Computed values

We ran r²SCAN+rVV10 on Hf3Zr6Ti3Fe2Se4 (P31m, no. 157) (under an applied pressure of 3 GPa) and found that its DOS near E_F (about ±0.4 eV) is 0.700 states/eV per atom. When Ni9ZnBi2 (P4/mmm, no. 123) is calculated with WC, the DOS near E_F (about ±0.4 eV) is 0.858 states/eV per atom, the spin polarization ratio near the Fermi energy is -6.75 % and the maximum spin magnetic moment on a single atom is 0.184 μB. When Sc2Hf6AsP3 (Amm2) is calculated with WC, the DOS near E_F (about ±0.4 eV) is 0.633 states/eV per atom. When Sc6Ru4FeCo (P4/mmm, no. 123) is calculated with r2SCAN, the DOS near E_F (about ±0.4 eV) is 0.693 states/eV per atom, the spin polarization ratio near the Fermi energy is -29.72 % and the maximum spin magnetic moment on a single atom is 2.825 μB. When sigma-phase Ta2Al ((001) in-plane biaxial strain of +1.2%) is calculated with PBEsol, the DOS near E_F (about ±0.4 eV) is 0.641 states/eV per atom, the E(ε) − E(0) is 5.440 meV atom⁻¹ and the average of the two in-plane principal stresses (tension taken as positive) is 4.290 GPa. We ran r2SCAN on Ge5Si3C6 (Cm, no. 8) (+2% (001) biaxial strain, out-of-plane dimension fixed) and found that its DOS near E_F (about ±0.4 eV) is 0.076 states/eV per atom and its average of the two in-plane principal stresses (tension taken as positive) is 6.893 GPa. When IrO2 (Pa-3) (at 20 GPa) is calculated with rSCAN, the DOS near E_F (about ±0.4 eV) is 0.592 states/eV per atom. We ran r2SCAN on Nb3WSi2C6 (P3m1, no. 156) (+1.5% shear, axes [11-20] and [0001]) (remark: doubtful: the average over energy may be far from the value at the Fermi level itself, and can even change the other way) and found that its DOS near E_F (about ±0.4 eV) is 0.402 states/eV per atom. When Au2Sn3Pb (P42/mcm, no. 132) is calculated with PBEsol (remark: doubtful: the k-mesh, or the interpolation on it, may be too coarse), the DOS near E_F (about ±0.4 eV) is 0.562 states/eV per atom. When CsVSe2 (C2/c, no. 15) (ferromagnetic (110) sheets with alternating magnetization) is calculated with mBEEF, the DOS near E_F (about ±0.4 eV) is 0.503 states/eV per atom and the maximum spin magnetic moment on a single atom is 2.055 μB. When Hf9Ni11 (I4/m, no. 87) is calculated with PBEsol, the DOS near E_F (about ±0.4 eV) is 0.685 states/eV per atom. We ran SOGGA on Zr3PdNi3P4 (Pm, no. 6) (at the lattice parameters of Zr3PdNi3As4) and found that its DOS near E_F (about ±0.4 eV) is 0.395 states/eV per atom. When HfCo2Ga (P42/mmc, no. 131) is calculated with PBEsol+SOC, the DOS near E_F (about ±0.4 eV) is 0.710 states/eV per atom, the maximum spin magnetic moment on a single atom is 0.400 μB, the largest orbital moment magnitude on any atom is 0.019 μB and the energy relative to the ordered Fm-3m structure is 130.2 meV atom⁻¹. We ran HSE03 on FeWP2 (P63/mmc, no. 194) (remark: doubtful: the average over energy may be far from the value at the Fermi level itself, and can even change the other way) and found that its DOS near E_F (about ±0.4 eV) is 0.369 states/eV per atom. When ZrW2MoSe3S5 (Pm, no. 6) (uniaxial strain ∥ [100]: +0.5%) is calculated with optB88-vdW, the DOS near E_F (about ±0.4 eV) is 0.299 states/eV per atom. When AuCd5 (P21/m, no. 11) is calculated with r2SCAN, the DOS near E_F (about ±0.4 eV) is 0.280 states/eV per atom.